[r²SCAN] HfIrIn (P-62m): average DOS within approximately ±0.4 eV of the Fermi level = 0.370 states/eV per atom
[r²SCAN] Sc2ZrN2 (R-3m): lattice parameter a = 3.236 Å, lattice parameter c = 23.93 Å, crystal density = 4.802 g/cm3, mean NN distance = 2.224 Å, shortest interatomic distance d_min = 2.204 Å
[r²SCAN] CrTi2Te4, (110) film, about 7 Å thick (on the ordered crystal's own axes), with S for the outermost Te: net magnetic moment μ = 0.86 μB per atom
[GGA-PBEsol] Sr2CuO2ClBr (I4mm), (100) facet, 3.9 Å film: surface energy σ = 0.70 J/m2
[PET-MAD-S 1.6 (machine-learned potential)] Pd8Si (I4/mmm): heat of formation = -0.20 eV/atom
[vdW-DF-C09] NbCoAl (Amm2), neutral Nb-site vacancy (VNb) (next to 5 Al, 7 Co and 4 Nb), 36-atom cell, from the pure elements (remark: doubtful: it includes the strain energy of another functional's geometry): energy of formation = 3.17 eV
[HSE] Rb2OsF2Cl4 (C2/m), neutral F-site vacancy (VF), 36-atom cell: theoretical maximum gap around the Fermi energy = 1.524 eV, theoretical HOMO-LUMO gap = 1.524 eV, total magnetization of the cell = 7 Bohr magnetons, maximum spin magnetic moment on a single atom = 1.178 Bohr magnetons
[r²SCAN] copper(II) tantalate (P-1), (100) facet, 7.3 Å film (remark: not the ground state): CBM depth below vacuum = 5.14 eV